First-principles data

With RPBE//r2SCAN+rVV10, we obtain for the etch step (*Si)2GeF2 + HF(g) + H2O(g) → (*Si)GeF3 + *SiH + H2O(g) (HF breaking the Ge-Si back bond, with H2O as the proton's relay; once the site has reacted with 1 HF) on Si₀.₅Ge₀.₅(100) 2×1 with a single H bonded to each dimer atom (bonded neighbors of one Ge in the initial state: F (1.74 Å), F (1.76 Å), Si (2.39 Å), Si (2.39 Å), lateral cell area 1.22 nm²) (remark: not checked against measurements; one random arrangement of the alloy) a co-adsorption energy of both molecules before reaction (negative if bound) of -0.27 eV, a ΔE_rxn (separated reactants → separated products) of 0.42 eV, a lowest reaction energy found among the sites, separated reactants to separated products of 0.10 eV and a ΔE from separated reactants to adsorbed products, prior to desorption of 0.41 eV.
Calculations on the etch step (*N)2(*NH)Sn(NH2) + HF(g) + H2O(g) → (*N)2(*NH)SnF + H2O(g) + NH3(g) (HF replacing NH2, with H2O as the proton's relay; Sn in place of the reacting Si atom) on β-Si3N4(0001) with 6.0 NH2 and 6.0 NH per nm² (1.50 nm² cell) with HSE06-D3(BJ)//r2SCAN+rVV10 with a ωB97M-V cluster correction (remark: not checked against measurements) yield a co-adsorption energy of the two reactant molecules (negative if bound) of -1.28 eV, a ΔE (separated reactants → separated products) of -0.59 eV, a reaction energy before product desorption (relative to isolated reactants) of -1.47 eV and a desorption energy E_des of both gas-phase products of 0.88 eV.
With RPBE//r2SCAN+rVV10, we obtain for the etch step (*Ge)3GeH + HF(g) + NH3(g) → (*Ge)3GeF + H2(g) + NH3(g) (HF replacing H, with NH3 as the proton's relay) on H-covered Ge(111) with one adatom bound to each topmost Ge (cell area 1.25 nm²) (remark: not checked against measurements) a co-adsorption energy of the two reactant molecules (negative if bound) of -0.32 eV, a ΔE (separated reactants → separated products) of -0.32 eV, a reaction energy before product desorption (relative to isolated reactants) of -0.34 eV and a desorption energy E_des of both gas-phase products of 0.02 eV.
With RPBE//r2SCAN+rVV10, we obtain for the etch step (*O)3SiF + HF(g) + iPrOH(g) → (*O)2SiF2 + *OH + CH3(CH(CH3)(OH))(g) (HF breaking the Si-O back bond, with iPrOH as the proton's relay) on amorphous SiO2 with 4.1 OH per nm² (at the Si that starts bonded to F at 1.58, O at 1.60, O at 1.61 and O at 1.63 Å, whose 1.61 Å bond breaks, 1.45 nm² cell) (remark: not checked against measurements; one patch of a glass that a learned potential made; one site of one small amorphous model; the reference surface relaxed to a lower form; the surface is metastable, as it has a lower form) a co-adsorption energy of the two reactant molecules (negative if bound) of -0.21 eV, a ΔE (separated reactants → separated products) of -1.32 eV, a reaction energy before product desorption (relative to isolated reactants) of -1.47 eV and a desorption energy of the gas-phase product of 0.15 eV.
Calculations on the etch step *GaCl2 + *N + HF(g) + H2O(g) → *GaCl2-F + *N-H + H2O(g) (HF splitting its H-F bond over GaCl2 and N, with H2O as the proton's relay) on GaN(0001), with three Cl for every four top Ga atoms (1.05 nm² supercell) with rev-vdW-DF2//r2SCAN+rVV10 (remark: not checked against measurements; other bonds change too; the polar slab has an unscreened field) yield a co-adsorption energy of both molecules before reaction (negative if bound) of -1.25 eV.
With HSE06-D3(BJ)//r2SCAN+rVV10 with a ωB97M-V cluster correction, we obtain for the etch step (*C)3SiH + HF(g) + H2O(g) → (*C)3SiF + H2(g) + H2O(g) (HF replacing H, with H2O as the proton's relay) on 4H-SiC(0001), with one H on each top Si atom (0.98 nm² cell) (remark: not checked against measurements; on the hexagonally stacked one of this polytype's two terraces) a co-adsorption energy of the two reactant molecules (negative if bound) of -0.61 eV, a ΔE (separated reactants → separated products) of -1.29 eV, a reaction energy before product desorption (relative to isolated reactants) of -1.54 eV and a desorption energy E_des of both gas-phase products of 0.25 eV.
With rev-vdW-DF2//r2SCAN+rVV10, we obtain for the reaction N-AlEt2* + NH3 + NH3 → N-AlEt(NH2)* + C2H6 + NH3 (co-reactant's ligand exchange; following N-H* + AlEt3 → N-AlEt2* + C2H6; the grafted Al is bonded to one N and one NH2 of the surface) on AlN(10-10) with NH₂ on every surface Al and H on every surface N, one per atom (0.93 nm² supercell) (remark: not checked against measurements) a co-adsorption energy of both molecules before reaction, negative if bound of -0.79 eV, a ΔE_rxn from the separated reactants to the separated products of -0.74 eV, an overall reaction energy at the best site found, separated reactants to separated products of -1.24 eV, an energy of the adsorbed products relative to the separated reactants, before desorption of -1.47 eV and a combined desorption energy of both gas-phase products of 0.73 eV.
Calculations on the etch step (*Si)3SiF + HF(g) + NH3(g) → (*Si)2SiF2 + *SiH + NH3(g) (HF breaking the Si-Si back bond, with NH3 as the proton's relay) on Si(111) with every top Si atom bearing a single H (1.15 nm² supercell) with HSE06-D3(BJ)//r2SCAN+rVV10 (remark: not checked against measurements) yield a co-adsorption energy of both molecules before reaction (negative if bound) of -0.92 eV, a ΔE_rxn (separated reactants → separated products) of -0.42 eV, a ΔE from separated reactants to adsorbed products, prior to desorption of -0.66 eV and a desorption energy (E_des) of the gas-phase product of 0.24 eV.
Calculations on the etch step *HfCl2 + *O + HF(g) + H2O(g) → *HfCl2-F + *O-H + H2O(g) (HF splitting its H-F bond over HfCl2 and O, with H2O as the proton's relay) on chlorinated monoclinic HfO₂(-111) bearing 2.3 terminal Cl nm⁻² and 6.9 bridging Cl nm⁻² (at a site where one Hf atom starts bonded to O at 1.98, O at 2.03, O at 2.06, O at 2.17, O at 2.31, Cl at 2.42, Cl at 2.73 Å, 1.31 nm² cell) with ωB97M-V//r2SCAN+rVV10 (remark: not checked against measurements; includes the strain of a crowded layer) yield a co-adsorption energy of both molecules before reaction (negative if bound) of -0.82 eV, a ΔE_rxn (separated reactants → separated products) of 1.04 eV, a lowest reaction energy found among the sites, separated reactants to separated products of -1.26 eV and a ΔE from separated reactants to adsorbed products, prior to desorption of 0.28 eV.
With ωB97M-V//r2SCAN+rVV10, we obtain for the etch step *TiCl + *O + HF(g) + HF(g) → *TiCl-F + *O-H + HF(g) (HF splitting its H-F bond over TiCl and O, with a second HF as the proton's relay) on surface-chlorinated rutile-type TiO₂(110) with Cl areal densities of 2.6 nm⁻² (terminal) and 2.6 nm⁻² (bridging) (1.15 nm² supercell) (remark: not checked against measurements; includes the strain of a crowded layer; sensitive to the slab's thickness) a co-adsorption energy of both molecules before reaction (negative if bound) of -1.30 eV.